Simulation summary

When O<sub>2</sub>PbSn [P2<sub>1</sub>/m] is calculated with SevenNet-0 (machine-learned potential) (remark: doubtful: it includes the strain energy of another functional's geometry), the E<sub>f</sub> is -1.26 eV atom⁻¹.